DFT results

| Formula | Space group | System | Theory | Result |
|---|---|---|---|---|
| AlCa₃O | Pm3̄m, cubic | - | DFT (r2SCAN) | theoretical E_gap 0.00 eV |
| Zr₄MnN₅ | I4/m, tetragonal | - | DFT (r2SCAN) | total magnetic moment per atom 0.00 Bohr magnetons per atom |
| hafnium(IV) nitride | Imma, orthorhombic | - | DFT (r2SCAN) | heat of formation -1.86 eV atom⁻¹ |
| CaPdAlSi2 | I-4m2 | (112) surface | the study of adsorption in HSE06 (starting from r2SCAN's structures) | O adsorption energy (HSE06) -1.37 eV |
| w-boron arsenide | - | Hᵢ | the study of a defect (r2SCAN+rVV10, against HSE06's band edges) | ΔHf of the defect at EF = E_VBM + Eg/2 in its most favorable growth limit 2.66 eV |
| chromium diselenide | P3̄m1, trigonal | (0001) face | r2SCAN+rVV10 | work function 6.10 eV |
| KTi13Ta3C11O8 | P3m1 | - | DFT (r2SCAN) | volume 12.6 Å³ per atom |
| Zr₂Sc₃TlN₄ | P6₃/mmc, hexagonal | - | DFT (r2SCAN) | density 6.94 g/cc; energy of cohesion 6.20 eV atom⁻¹; electronic density of states at the Fermi level N(EF) 0.341 per eV per atom |
| Ra₂P₂S₆ | P1̄, triclinic | NM calculation | r2SCAN+rVV10 | theoretical Eg^dir 3.14 eV |
| HfScAgSe₂S₂ | P4₁22, tetragonal | - | hybrid DFT (HSE06) | heat of formation -1.50 eV atom⁻¹ |
| AgCa₂Sb | Fm3̄m, cubic | - | r2SCAN+rVV10 | theoretical E_gap 0.00 eV |
| Zr₁₁ScN₁₆ | C2/m, monoclinic | (203̄) face, slab: large | DFT (r2SCAN) | ΔE_F* (r2SCAN) 0.23 eV |
| aluminum oxyhydroxide | R3m, rhombohedral | - | vdW-DF-cx | total magnetic moment per atom 0.00 Bohr magnetons per atom |
| NbScSi | P4/nmm, tetragonal | - | DFT (r2SCAN) | mean E_vac for a set of vacancies 2.59 eV |
| Pt₂Pd₃Ni | P4/mmm, tetragonal | (100) face | DFT (r2SCAN) | work function 4.84 eV |
| Hf6MnRu5 | Immm | - | DFT (r2SCAN) | volume 16.7 Å³ per atom |